Simulation summary

r2SCAN+rVV10 run on vacuum-separated HfO2 (001) slab containing 6 cation layers and constructed from the monoclinic structure (space group P21/c), 2×1 cell, bare, doped with 2 Gd for Hf and 1 O vacancy per 53 Å² cell, dopants in the outermost cation layer (remark: not checked against measurements; includes a lasting rearrangement of the host) finished: average effective coordination number of Gd = 4.55, average length of the bonds formed by gadolinium = 2.248 Å, average Bader charge of Gd = 2.12 e, d_min(Gd–Gd) = 4.53 Å, minimum Gd–oxygen vacancy separation = 2.29 Å, average change in bond vectors far from the dopants = 0.03 Å